Computed values

Compound; Space group; Case; Theory; Result
LaFeTeO6; #163; at 600 K; r2SCAN+U; "third-order anharmonic force in classically sampled thermal configurations as a percent of the harmonic force 20; % of heat-carrying phonon scattering from 4ph processes 9; percentage of κ_lat carried by phonon coherences 16"
K2CuTaSe4; #70; at 300 K; r2SCAN+rVV10; "third-order anharmonic force in classically sampled thermal configurations as a percent of the harmonic force 21; % of heat-carrying phonon scattering from 4ph processes 18; percentage of κ_lat carried by phonon coherences 17"
YBiO3; R3c; at 300 K; r2SCAN; "third-order anharmonic force in classically sampled thermal configurations as a percent of the harmonic force 16; % of heat-carrying phonon scattering from 4ph processes 13; percentage of κ_lat carried by phonon coherences 11"
Co5FeS8; #216; at 300 K; r2SCAN; "third-order anharmonic force in classically sampled thermal configurations as a percent of the harmonic force 17; % of heat-carrying phonon scattering from 4ph processes 4; percentage of κ_lat carried by phonon coherences 1"
CuGa3P2Se2; #115; at 600 K; r2SCAN; "third-order anharmonic force in classically sampled thermal configurations as a percent of the harmonic force 25; % of heat-carrying phonon scattering from 4ph processes 22; percentage of κ_lat carried by phonon coherences 3"
Mn2PtSe6; #12; at 600 K; r2SCAN+rVV10; "third-order anharmonic force in classically sampled thermal configurations as a percent of the harmonic force 25; % of heat-carrying phonon scattering from 4ph processes 11; percentage of κ_lat carried by phonon coherences 1"
MgMnF5; #2; at 300 K; r2SCAN+U; "third-order anharmonic force in classically sampled thermal configurations as a percent of the harmonic force 19; % of heat-carrying phonon scattering from 4ph processes 18; percentage of κ_lat carried by phonon coherences 22"
CaNiPt3O8; R-3m; at 600 K; r2SCAN+U; "third-order anharmonic force in classically sampled thermal configurations as a percent of the harmonic force 19; % of heat-carrying phonon scattering from 4ph processes 9; percentage of κ_lat carried by phonon coherences 4"
Ca2NbN3; #36; at 300 K; r2SCAN; "third-order anharmonic force in classically sampled thermal configurations as a percent of the harmonic force 14; % of heat-carrying phonon scattering from 4ph processes 3; percentage of κ_lat carried by phonon coherences 2"
CdInAsS; #160; at 600 K; r2SCAN+rVV10; "third-order anharmonic force in classically sampled thermal configurations as a percent of the harmonic force 28; % of heat-carrying phonon scattering from 4ph processes 42; percentage of κ_lat carried by phonon coherences 2"
ZrWO4; I41/amd; at 300 K; r2SCAN+U; "third-order anharmonic force in classically sampled thermal configurations as a percent of the harmonic force 13; % of heat-carrying phonon scattering from 4ph processes 4; percentage of κ_lat carried by phonon coherences 8"
EuSbO4; #14; at 600 K; r2SCAN; "third-order anharmonic force in classically sampled thermal configurations as a percent of the harmonic force 20; % of heat-carrying phonon scattering from 4ph processes 13; percentage of κ_lat carried by phonon coherences 19"
Mg3Se2S; #9; at 300 K; r2SCAN+rVV10; "third-order anharmonic force in classically sampled thermal configurations as a percent of the harmonic force 22; % of heat-carrying phonon scattering from 4ph processes 10"
AgPdCrO4; #74; at 600 K; r2SCAN+U; "third-order anharmonic force in classically sampled thermal configurations as a percent of the harmonic force 22; % of heat-carrying phonon scattering from 4ph processes 11; percentage of κ_lat carried by phonon coherences 11"
Ba2ZnSnS5; #36; at 600 K; r2SCAN+rVV10; "third-order anharmonic force in classically sampled thermal configurations as a percent of the harmonic force 29; % of heat-carrying phonon scattering from 4ph processes 13; percentage of κ_lat carried by phonon coherences 26"
In2Se3 (indium sesquiselenide); #167; at 600 K; r2SCAN+rVV10; "third-order anharmonic force in classically sampled thermal configurations as a percent of the harmonic force 28; % of heat-carrying phonon scattering from 4ph processes 14; percentage of κ_lat carried by phonon coherences 24"